DFT results

Calculations on NiScC2 [P4/nmm] (relaxed using the r2SCAN functional) with HSE06 hybrid DFT yield a mean Fermi velocity of 5.41 ×10⁵ m/s.
With B2GP-PLYP-D3(BJ)//ωB97X-D3(BJ), we obtain for the gas-phase dissociation PHBr → PBr + H (remark: not checked against measurements) a bond dissociation energy at 0 K of 2.96 eV.
With transition-state theory on optB88-vdW//r2SCAN+rVV10, we obtain for the reaction O-H* + Ru(cymene)(chd) → O-Ru(cymene)(chd·H)* (Ru(cymene)(chd) = (1,3-cyclohexadiene)(p-cymene)ruthenium) on amorphous SiO2 with 4.1 OH per 100 Å² of surface (1.45 nm² surface unit cell, gas-phase pressure of 10 Pa) (remark: r2SCAN+rVV10 missed its lab check on sticking probabilities; a lower path may exist; one patch of a glass that a learned potential made; the product can fall back, so it assumes a further step that takes 1 s; the saddle may be that of another motion; the slab has a lower form) a log10 of the net rate per site in s⁻¹, ignoring competing reactions (150 °C) of -2.2, a log10 of the net rate per site in s⁻¹, ignoring competing reactions (250 °C) of -3.1, a log10 of the net rate per site in s⁻¹, ignoring competing reactions (350 °C) of -5.2 and a log10 of the net rate per site in s⁻¹, ignoring competing reactions (450 °C) of -6.7.
With rev-vdW-DF2, we obtain for SiF2N(CH3)2/TaSi2(10-12) (Si-terminated) a shortest bond from adsorbate N to surface Si of 1.93 Å, a shortest bond from adsorbate Si to surface Ta of 2.59 Å, a shortest bond from adsorbate Si to surface Si of 2.65 Å, a C-N bond length within the adsorbate of 1.49 Å, a N-Si bond length within the adsorbate of 1.92 Å and a Si-F bond length within the adsorbate of 1.62 Å.